compound	symmetry	method	Vzz(Ag) [×10²¹ V/m²]	Ag-site field-gradient asymmetry parameter	Vzz(In) [×10²¹ V/m²]	In-site field-gradient asymmetry parameter	absolute value of the nuclear quadrupole coupling constant of indium [MHz]	highest-frequency In NQR line [MHz]
AgCa4In	P2_1/m	r²SCAN	4.00	0.47	-4.41	0.78	82.3	13.0